When a neutral Te interstitial in ZnTe (I-4m2) (under +1.2% of biaxial strain in the (001) plane, 32-atom cell) is calculated with HSE06@PBE, the theoretical widest gap near the Fermi level is 1.701 eV and the theoretical gap between filled and empty levels is 1.701 eV. As measured, undoped ZnTe (F-43m) has a band gap of 2.3 eV (300 K). When substitutional Bi on the Te site (Bi_Te) in a sheet of HfTeS2 (doped with 12.5% bismuth) is calculated with PBE, the height between the outermost atoms is 6.957 Å, the mean distance from the doped site to its 4 nearest neighbours is 2.998 Å and the change in area per atom is -1.347 %.